DFT results

With transition-state theory with Eckart tunneling on PBE0-D3(BJ)//ωB97X-D3(BJ), we obtain for the ligand-exchange pathway from SiBr4 + Al(CH3)2Cl to SiBr3Cl + Al(CH3)2Br in the gas phase (remark: not checked against measurements) a log10 rate constant (cm3 molecule-1 s-1, 100 °C, high-P limit) of -22.9, a log10 rate constant (cm3 molecule-1 s-1, 200 °C, high-P limit) of -21.2, a log10 rate constant (cm3 molecule-1 s-1, 300 °C, high-P limit) of -20.1 and a log10 rate constant (cm3 molecule-1 s-1, 400 °C, high-P limit) of -19.3.
Calculations on the (001) surface of monoclinic CuAl intermetallic in C2/m, monoclinic (outer planes as cut: AlCu/Al/Cu/Cu at depths of 0.0/0.1/1.3/1.4 Å, axes: 12.1 × 4.1 × 6.9 Å) with r2SCAN+rVV10//rev-vdW-DF2 (remark: not checked against measurements) yield a surface energy γ (at mid-range chemical potentials) of 1.46 J m⁻².
Calculations on the reaction Si-H + H2 → Si-H + H2 of one molecule with one Si-H bond in hydrogenated amorphous silicon, with 10% H (modelled as H12Si108) (mean over 3 typical bonds) with PBE0-D3(BJ) on r2SCAN+rVV10 geometries (remark: the same calculation in r2SCAN+rVV10 missed its lab check on reaction energies; a learned potential made the glass; some cells of the glass have a lower form; an exchange, so it measures only a rearrangement of the glass) yield an energy of reaction (referenced to the free gas and pristine glass, with the byproduct desorbed to the gas phase, negative when favorable) of 0.00 eV.
Calculations on O vacancy near the amorphous Al2O3/amorphous In3GaZn2O8 interface (6.7 Å into the amorphous In3GaZn2O8 from interface 2, total charge +1, reaction: H in the O vacancy → the vacancy + H on a nearby anion) with r2SCAN + transition-state theory with a kT/h prefactor (remark: one path at one site in one model; not checked against measurements) yield a base-10 logarithm of the zero-point-corrected forward rate in s⁻¹ at 125 °C of 6.3 and a base-10 logarithm of the zero-point-corrected forward rate in s⁻¹ at 400 °C of 9.3.
With rev-vdW-DF2//r2SCAN+rVV10, we obtain for the reaction GeCl4(g) → GeCl3* + Cl* (dissociative adsorption) at two bonded surface atoms (bare Ge and bare Ge) on Ge(110) with H termination away from the reaction site (1.36 nm² cell) (remark: not checked against measurements) an E_ads of the unreacted molecule (negative = bound) of -0.35 eV and an energy of reaction, from isolated reactants to product of -1.94 eV.
With HSE06-D3(BJ)//r2SCAN+rVV10, we obtain for the reaction O-[C3H9Si]* + Hf(NMe2)4 → O-Hf(NMe2)3* + [C3H9Si]NMe2 (Hf(NMe2)4 = tetrakis(dimethylamido)hafnium) at a full inhibitor layer of (dimethylamino)trimethylsilane (bound by SiMe3(NMe2) + H* → SiC3H9* + C2H7N; 3.4 per nm²), less one molecule per cell, on amorphous TiO2 with 4.1 OH per 100 Å² of surface (1.46 nm² cell) (remark: not checked against measurements; one patch of a glass that a learned potential made) a ΔEr for forming the adsorbed products from the non-interacting reactants of -0.43 eV and a reaction energy from the separated reactants to the separated products of -0.49 eV.
With r2SCAN on r2SCAN+rVV10 geometries, we obtain for the adsorbed product of the step H2 → H* + H* (H2 dissociates at a bond to H) on clean Ru(0001) (coverage 0.99 per nm²) (remark: the product may have lower forms) a work function (WF) of the surface with the adsorbed species of 5.05 eV.
With ωB97M(2)//PBE0-D3(BJ), we obtain for the gas-phase reaction Al(Me-amd)(CH3)2 → Al(CH3)3 + CH3NCNCH3 (Me-amd: N,N'-dimethylacetamidinate) (remark: the same calculation in ωB97M-V missed its lab check on main-group barriers; the saddle lies below the separated products; a bond opens before this saddle, over an unknown barrier) an activation enthalpy at 298 K (one step) of 255.4 kJ mol⁻¹.